formula, symmetry, system, method, result
tetragonal (P42/nmc) ZrO2 with V on 3.12% of the cation sites and N on 1.56% of the anion sites, -, "stress-free, one quasi-random Zr31VO63N cell", r2SCAN+rVV10, density 6.037 g/cm³; effective polar phonon frequency 219 cm-1
Ir, Fm-3m, "random substitution of iridium by titanium, 2.9 per 100 lattice sites", DFT-PBEsol, density 22.1 g/cm³; volume change from the perfect crystal with as many sites (uncertain by 0.5 points or more) 0.1 %
Cu, Fm-3m, "random substitution of copper by zinc, 12.0 per 100 lattice sites", DFT-PBEsol, density 9.17 g/cm³; volume change from the perfect crystal with as many sites (uncertain by 0.5 points or more) 2.5 %
"tetragonal (P42/nmc) Hf0.5Zr0.5O2:Sc,H with Sc at a cation-site fraction of 3.12% and H at an anion-site fraction of 1.56%", -, "stress-free, one quasi-random Zr16Hf15ScO63H cell", r2SCAN+rVV10, density 8.114 g/cm³; effective polar phonon frequency 185 cm-1